Computed values

one-shot HSE06 on r2SCAN+rVV10 orbitals and geometries predicts that a free-standing (111) slab of polar orthorhombic (Pca21) HfO2 with 5 cation layers (biaxially strained by +1.5%, bare surfaces, polar axis [001]) (remark: not checked against measurements; includes the effect of the field from its faces' net charge) has a (E_slab − N·E_bulk)/(2A), with E_bulk at the same strain as the slab of 1.399 J/m² and an energy relative to the unstrained bulk monoclinic (P21/c) phase of 490.7 meV per cation.
one-shot HSE06 on r2SCAN+rVV10 orbitals and geometries predicts that a free-standing (111) film of 5 cation layers cut from polar orthorhombic (Pca21) Hf0.5Zr0.5O2 (polar axis c, Hf and Zr in alternate planes, with 2 × (O replaced by 2 F) on each face per 45 Å² cell) (remark: not checked against measurements; includes the effect of the field from its faces' net charge) has a slab excess energy over the bulk crystal and isolated HF and H2O at 0 K, divided by the combined area of both faces of -0.062 J/m², a relative energy ΔE with the bulk m-phase (P21/c) and isolated HF and H2O at 0 K as reference states of 48.5 meV per cation and an E_sub per substitution of 2 F for one O on the pristine slab, using HF and producing H2O (negative when energetically favoured) of -1.923 eV.
LDA on r2SCAN+rVV10 geometries gives a free-standing (001) film of 6 cation layers cut from polar orthorhombic (Pca21) ZrO2 (polar axis c, with 2 H2O taken up on each face per 27 Å² cell, faces named by its polarization as cut) (remark: not checked against measurements; the film left that phase as it relaxed, and what it became depends on the search) a surface excess energy per unit area relative to the parent crystal and gaseous H2O at 0 K, averaged over both sides of -0.598 J/m² and a relative energy (references: bulk monoclinic P21/c and free H2O, 0 K) of -125.8 meV per cation.